Simulation summary

LaScAl4 [Pmma], 2:2 superlattice / r2SCAN meta-GGA / DOS near EF (about ±0.4 eV) 0.512 states/eV per atom
LiMgYAg [Pmm2], 2:2 superlattice / GGA-PBEsol (remark: doubtful: the cells may differ in a second way, such as a distortion that only some of them made, so their differences needn't come from the stated change) / DOS near EF (about ±0.4 eV) 0.779 states/eV per atom
ordered Ba0.5Sr0.5CaAg [Amm2], 1:1 superlattice / optPBE-vdW / DOS near EF (about ±0.4 eV) 0.941 states/eV per atom
FeCo2Zn [Fm-3m] / HSE06 hybrid DFT / DOS near EF (about ±0.4 eV) 0.578 states/eV per atom / spin polarisation in the vicinity of the Fermi level -61.08 % / highest spin moment of any atom 3.155 Bohr magnetons
A15 Nb3Si [Pm-3n] / HSE06 hybrid DFT / DOS near EF (about ±0.4 eV) 0.827 states/eV per atom
PtZn3 [I4/mmm] / GGA-PBEsol / DOS near EF (about ±0.4 eV) 0.234 states/eV per atom
CsKTl2Pb2 [P4mm] / GGA-PBEsol / DOS near EF (about ±0.4 eV) 0.377 states/eV per atom
PdPtSi [P4/nmm], 1:1 superlattice / r2SCAN meta-GGA / DOS near EF (about ±0.4 eV) 0.307 states/eV per atom / shear modulus (VRH average) 64.87 GPa / Young's modulus E in the Hill approximation 175.5 GPa / ν_VRH 0.353 / polycrystalline longitudinal elastic wave velocity vl 4.910 km s⁻¹ / shear sound speed (polycrystalline) 2.343 km s⁻¹
Ag2CuNi [Cmmm], 1:1 superlattice / GGA-PBEsol / DOS near EF (about ±0.4 eV) 0.680 states/eV per atom
ordered SrAl0.5In0.5Bi2 [P4/mmm], 1:1 superlattice / r2SCAN+D4 (remark: doubtful: the k-mesh, or the interpolation on it, may be too coarse) / DOS near EF (about ±0.4 eV) 0.472 states/eV per atom
Ta2NiRh [Pmm2], 3:3 superlattice / r2SCAN+rVV10 / DOS near EF (about ±0.4 eV) 0.888 states/eV per atom
LaPd2SbP [P4/nmm] / DFT-LDA / DOS near EF (about ±0.4 eV) 0.396 states/eV per atom